transition-state theory on rev-vdW-DF2//r2SCAN+rVV10 predicts that tris(tert-butoxy)(hydroxy)silane adsorbed on amorphous SiO2 with 4.1 OH per nm² (1.45 nm² cell) (remark: not checked against measurements; one patch of a glass that a learned potential made; the slab has a lower form) has an Arrhenius parameter Ea of molecular desorption at 250 °C of 1.35 eV, a log10 of the first-order rate constant for molecular desorption in s⁻¹ at 150 °C of 3.6, a log10 of the first-order rate constant for molecular desorption in s⁻¹ at 250 °C of 6.7, a log10 of the first-order rate constant for molecular desorption in s⁻¹ at 350 °C of 8.8 and a log10 of the first-order rate constant for molecular desorption in s⁻¹ at 450 °C of 10.3.
transition-state theory on r2SCAN+rVV10 predicts that methoxo(methyl)bis(methylcyclopentadienyl)hafnium adsorbed on a full inhibitor layer of acetylacetone (enol) (bound by Hacac + NH2* → C5H7O2* + NH3; 3.4 per nm²), less one molecule per cell, on a-Si3N4 with 4.3 NH2/nm² and 4.3 NH/nm² (slab cell with a surface area of 1.16 nm²) (remark: not checked against measurements; one patch of a glass that a learned potential made; the slab has a lower form; with estimated vibrations) has an Arrhenius parameter Ea of molecular desorption at 250 °C of 0.80 eV, a log10(ν_des / s⁻¹) for desorption of the intact molecule at 250 °C of 18.8, a log10 of the first-order rate constant for molecular desorption in s⁻¹ at 150 °C of 9.2, a log10 of the first-order rate constant for molecular desorption in s⁻¹ at 250 °C of 11.0 and a log10 of the first-order rate constant for molecular desorption in s⁻¹ at 350 °C of 12.3.
transition-state theory on rev-vdW-DF2//r2SCAN+rVV10 gives tetrakis(dimethylamido)hafnium adsorbed on a full inhibitor layer of thiophene (bound by thiophene → C4H4S*; 2.5 per nm²), less one molecule per cell, on bare Ru(0001) surface (slab cell with a surface area of 1.57 nm²) (remark: not checked against measurements; with estimated vibrations) an Arrhenius parameter Ea of molecular desorption at 250 °C of 1.27 eV, a log10 of the first-order rate constant for molecular desorption in s⁻¹ at 150 °C of 8.5 and a log10 of the first-order rate constant for molecular desorption in s⁻¹ at 250 °C of 11.4.
transition-state theory on r2SCAN+rVV10 gives tetrakis(dimethylamido)hafnium adsorbed on a full inhibitor layer of p-toluidine (bound by toluidine → C7H8N* + ½ H2; 2.0 per nm²), less one molecule per cell, on bare W(110) surface (slab cell with a surface area of 1.48 nm²) (remark: not checked against measurements; with estimated vibrations) an Arrhenius parameter Ea of molecular desorption at 250 °C of 1.24 eV, a log10(ν_des / s⁻¹) for desorption of the intact molecule at 250 °C of 23.7, a log10 of the first-order rate constant for molecular desorption in s⁻¹ at 150 °C of 8.9 and a log10 of the first-order rate constant for molecular desorption in s⁻¹ at 250 °C of 11.8.
transition-state theory on optB88-vdW//r2SCAN+rVV10 gives MoO2Br2 adsorbed on a full inhibitor layer of (dimethylamino)trimethylsilane (bound by SiMe3(NMe2) + H* → SiC3H9* + C2H7N; 2.7 per nm²), less one molecule per cell, on amorphous Al2O3 surface with an OH density of 7.2 nm⁻² (slab cell with a surface area of 1.11 nm²) (remark: not checked against measurements; one patch of a glass that a learned potential made; the slab has a lower form; with estimated vibrations) an Arrhenius parameter Ea of molecular desorption at 400 °C of 1.47 eV, a log10 of the first-order rate constant for molecular desorption in s⁻¹ at 250 °C of 3.2, a log10 of the first-order rate constant for molecular desorption in s⁻¹ at 400 °C of 6.4 and a log10 of the first-order rate constant for molecular desorption in s⁻¹ at 550 °C of 8.4.